Computed values

LDA run on WSnS4 [Cm], Ta_W, substitution level 1/6 finished: density of states N(E) averaged over approximately EF ± 0.4 eV = 0.430 states/eV per atom